First-principles data

At the PBE level, gallium-site silicon in Ga2Cd (P-3m1, trigonal) (1 out of 18) (remark: doubtful) shows a density of states N(E) averaged over approximately E_F ± 0.4 eV of 0.388 states/eV per atom.

At the LDA level, tantalum-site niobium in TaHfSe4 (P-3m1, trigonal) (1 out of 4) shows a density of states N(E) averaged over approximately E_F ± 0.4 eV of 0.364 states/eV per atom.

According to PBE, orthorhombic RuZrP has a density of states N(E) averaged over approximately E_F ± 0.4 eV of 0.549 states/eV per atom.

At the r2SCAN level, I substituting for Te (next to 1 Te) in BaThTe4 (C2/m) (1 in 24) shows a density of states N(E) averaged over approximately E_F ± 0.4 eV of 0.108 states/eV per atom.

At the PBEsol level, Ga substituting for Ni (next to 8 Fe and 4 Pt) in Fe4CoPtNi2 (P4/mmm) (1 in 8) shows a density of states N(E) averaged over approximately E_F ± 0.4 eV of 0.899 states/eV per atom, a spin polarization ratio near the Fermi energy of -25.15 %, a net μ_spin per cell of 52.21 μB and a largest local magnetic moment (spin contribution) of 2.582 μB.

At the r2SCAN level, neutral antisite iron on the cobalt sublattice in NiCo2Fe3 (Cmmm, orthorhombic) (24-site supercell) shows a density of states N(E) averaged over approximately E_F ± 0.4 eV of 0.650 states/eV per atom, a spin polarization ratio near the Fermi energy of -58.96 %, a net μ_spin per cell of 53.83 μB and a largest local magnetic moment (spin contribution) of 3.036 μB.

At the r2SCAN level, Ti2ZrHf2N5 (Imm2, orthorhombic) shows a density of states N(E) averaged over approximately E_F ± 0.4 eV of 0.364 states/eV per atom.

According to AM05, aluminum-site cadmium (next to 1 N) in Al3N2P (P3m1, trigonal) (x_Cd = 16.7%) has a density of states N(E) averaged over approximately E_F ± 0.4 eV of 0.167 states/eV per atom.

According to PBE, a neutral vacancy on the vanadium sublattice in L12 Pt3V (32-site supercell) has a density of states N(E) averaged over approximately E_F ± 0.4 eV of 1.039 states/eV per atom, a spin polarization ratio near the Fermi energy of 52.62 %, a net μ_spin per cell of 6.478 μB and a largest local magnetic moment (spin contribution) of 1.487 μB.

According to TPSS, CaF2-type Ga2Pt (remark: doubtful) has a density of states N(E) averaged over approximately E_F ± 0.4 eV of 0.436 states/eV per atom.

According to r2SCAN, a neutral vacancy on the carbon sublattice (next to 3 Hf and 3 Ta) in NbTaHfC3 (P3m1, trigonal) (24-site supercell) has a density of states N(E) averaged over approximately E_F ± 0.4 eV of 0.298 states/eV per atom.

According to PBE, a neutral vacancy on the vanadium sublattice in hexagonal VB2 (24-site supercell) has a density of states N(E) averaged over approximately E_F ± 0.4 eV of 0.327 states/eV per atom.

According to PBEsol, P substituting for N (next to 3 Ta and 3 W) in TaW2CN2 (Cm) (25% P) has a density of states N(E) averaged over approximately E_F ± 0.4 eV of 0.281 states/eV per atom.

At the PBE+D3(BJ) level, a neutral Se vacancy (site 4 of 7) in TiPt3SSe7 (P3m1) (36-atom cell) (remark: doubtful) shows a density of states N(E) averaged over approximately E_F ± 0.4 eV of 0.330 states/eV per atom.

According to r2SCAN+D3(BJ), PtZr3S4Te4 (Pm, monoclinic) has a density of states N(E) averaged over approximately E_F ± 0.4 eV of 0.174 states/eV per atom.

At the PBEsol level, Sn2Ge3Si3 (Pm, monoclinic) shows a density of states N(E) averaged over approximately E_F ± 0.4 eV of 0.099 states/eV per atom.